First-principles data

Formula & Space group & System & Method & Result \\
\hline
rhombohedral Fe$_{3}$Pt & R-3m & - & r2SCAN & ρ 11.44 g/cm3; mean NN distance 2.546 angstrom; a-axis lattice constant 2.715 angstrom; unit-cell parameter c 24.73 angstrom; Fe-site bond length averaged over the 12 nearest neighbours 2.638 angstrom \\
Al2Ga2GeO8 & C2/m & - & r2SCAN & ρ 4.808 g/cm3; mean NN distance 1.803 angstrom; a-axis lattice constant 12.06 angstrom; unit-cell edge length b 2.965 angstrom; unit-cell parameter c 9.266 angstrom; β angle of the conventional unit cell 124.8 degrees \\
tetragonal Al$_{4}$NAs$_{2}$Sb & I-4 & - & r2SCAN & ρ 4.045 g/cm3; mean NN distance 2.172 angstrom; a-axis lattice constant 5.482 angstrom; unit-cell parameter c 10.75 angstrom; average distance from the Al site to its first coordination shell 1.962 angstrom \\
cubic CuPd$_{2}$Zn & Fm-3m & (110)-plane biaxial strain: +0.8% & r2SCAN & ρ 10.41 g/cm3; mean NN distance 2.593 angstrom; distance from copper to the closest atom in its first coordination shell 2.594 angstrom; maximum distance from Cu to its first-shell neighbors 2.618 angstrom; out-of-plane strain ε$_{⊥}$ for the (110) orientation -0.668 % \\
cubic In$_{4}$Ni$_{3}$Cu & Im-3m & - & r2SCAN & ρ 9.413 g/cm3; mean NN distance 2.715 angstrom; a-axis lattice constant 6.271 angstrom; Cu-site bond length averaged over the 8 nearest neighbours 2.715 angstrom \\
cubic VBa$_{2}$SbO$_{6}$ & Fm-3m & - & r2SCAN & ρ 6.795 g/cm3; mean NN distance 2.176 angstrom; a-axis lattice constant 8.098 angstrom; V-site bond length averaged over the 6 nearest neighbours 2.052 angstrom \\
AgB & I4/mmm & - & r2SCAN & ρ 6.899 g/cm3; mean NN distance 1.933 angstrom; a-axis lattice constant 4.221 angstrom; unit-cell parameter c 6.414 angstrom; Ag-site bond length averaged over the 4 nearest neighbours 2.256 angstrom \\
orthorhombic Zn$_{4}$HgCdS$_{2}$Te$_{4}$ & C222 & - & HSE06 & ρ 5.756 g/cm3; mean NN distance 2.568 angstrom; a-axis lattice constant 6.040 angstrom; unit-cell edge length b 18.17 angstrom; unit-cell parameter c 6.040 angstrom; Cd–neighbour distance averaged over the 4 closest atoms 2.790 angstrom \\
trigonal ordered Si$_{0.5}$Sn$_{0.5}$ & P3m1 & - & HSE06 & ρ 4.497 g/cm3; mean NN distance 2.600 angstrom; a-axis lattice constant 4.243 angstrom; unit-cell parameter c 17.38 angstrom; Sn-site bond length averaged over the 4 nearest neighbours 2.601 angstrom \\
tetragonal ZnSr$_{4}$O$_{5}$ & I4/mmm & - & r2SCAN & ρ 5.168 g/cm3; mean NN distance 2.318 angstrom; a-axis lattice constant 3.599 angstrom; unit-cell parameter c 24.60 angstrom; Zn-site bond length averaged over the 6 nearest neighbours 2.395 angstrom \\
orthorhombic CdHgBeS$_{3}$ & Imm2 & - & r2SCAN & ρ 5.412 g/cm3; mean NN distance 2.356 angstrom; a-axis lattice constant 3.827 angstrom; unit-cell edge length b 3.841 angstrom; unit-cell parameter c 17.46 angstrom; S-site bond length averaged over the 4 nearest neighbours 2.417 angstrom \\
tetragonal Sn$_{4}$Mn$_{4}$InLi$_{3}$ & I4mm & - & r2SCAN & ρ 5.405 g/cm3; mean NN distance 2.811 angstrom; a-axis lattice constant 6.120 angstrom; unit-cell parameter c 13.62 angstrom; In–neighbour distance averaged over the 9 closest atoms 3.063 angstrom; Li–neighbour distance averaged over the 9 closest atoms 3.055 angstrom \\
monoclinic SrCsSb$_{2}$As$_{2}$ & Pm & - & PBEsol & ρ 5.318 g/cm3; mean NN distance 2.921 angstrom; a-axis lattice constant 4.727 angstrom; unit-cell edge length b 4.004 angstrom; unit-cell parameter c 10.31 angstrom; β angle of the conventional unit cell 100.9 degrees \\
rhombohedral SnNi$_{2}$La & R-3m & - & r2SCAN & ρ 7.710 g/cm3; mean NN distance 2.634 angstrom; a-axis lattice constant 4.393 angstrom; unit-cell parameter c 14.49 angstrom; Sn-site bond length averaged over the 6 nearest neighbours 2.569 angstrom \\
orthorhombic Zn$_{3}$CdTe$_{2}$Se$_{2}$ & Amm2 & - & HSE06 & ρ 5.453 g/cm3; mean NN distance 2.565 angstrom; a-axis lattice constant 4.254 angstrom; unit-cell edge length b 8.569 angstrom; unit-cell parameter c 12.06 angstrom; Te–neighbour distance averaged over the 4 closest atoms 2.680 angstrom \\
tetragonal ordered In$_{0.25}$Ga$_{0.75}$Y & P4/mmm & - & r2SCAN & ρ 5.951 g/cm3; mean NN distance 3.119 angstrom; a-axis lattice constant 5.107 angstrom; unit-cell parameter c 7.271 angstrom; In-site bond length averaged over the 8 nearest neighbours 3.165 angstrom \\